First-principles data

compound & symmetry & case & theory & remark & result \\
\hline
Na6Ge2S7 & C2/c & electrons & r²SCAN+SOC & - & Seebeck coefficient at 900 K (doping 1e+21 per cm³) -45 μV/K \\
AlInP$_2$(001) [zincblende (100)]/Pb$_2$ZrTiO$_6$(110) [perovskite (100)] junction & - & - & r²SCAN+rVV10 & - & work of separation 1.86 J/m²; shortest distance across 1.83 Å; interface dipole 1.80 eV \\
La3PdGe3 & Imm2 & - & r2SCAN & - & energy above hull 42 meV/atom; cohesive energy 4.88 eV/atom; states at Fermi level 0.45 per eV per atom; unenhanced Sommerfeld coefficient 7.42 mJ/(mol K²) \\
zinc-blende Ge$_{0.5}$Si$_{0.5}$ & F-43m & interstitial F atom (F$_\text{i}$), at the chemical potential limit most favorable to the defect & r²SCAN with HSE06 band edges & - & formation energy with Fermi level at valence band top (charge +1) 2.08 eV \\
AuCo$_3$Si$_6$ & R-3m & Mössbauer hyperfine parameters of 197Au & r2SCAN & - & quadrupole splitting (Au) -4.69 mm/s; field gradient Vzz (Au) -44.2 ×10²¹ V/m²; field gradient's asymmetry (Au) 0.00 \\
Bi4In2S9 & P-3c1 & - & r²SCAN+SOC & The undoped crystal's own electrons and holes change the coefficient by 10 μV/K or more up to 10¹⁸ per cm³ at 600 K and up to 10¹⁹ at 900 K, and the second set's often at heavier doping and lower temperature too. Those values hang on the gap, and on giving electrons and holes the same relaxation time. r2SCAN usually makes a gap too narrow. HSE06 gives these bands a gap of 0.86 eV & undoped Seebeck coefficient (c, 300 K) 585 μV/K; undoped Seebeck coefficient (c, 600 K) 365 μV/K; undoped Seebeck coefficient (c, 900 K) 295 μV/K \\
Sn$_2$Al$_3$AuY$_3$ & P-62m & Mössbauer hyperfine parameters of 197Au & r2SCAN & - & quadrupole splitting (Au) -0.81 mm/s; field gradient Vzz (Au) -7.62 ×10²¹ V/m²; field gradient's asymmetry (Au) 0.00 \\
AuCsI$_2$Br$_2$ & P2$_1$/c & Mössbauer hyperfine parameters of 197Au & r²SCAN+rVV10 & - & quadrupole splitting (Au) 0.83 mm/s; field gradient Vzz (Au) 7.75 ×10²¹ V/m²; field gradient's asymmetry (Au) 0.30 \\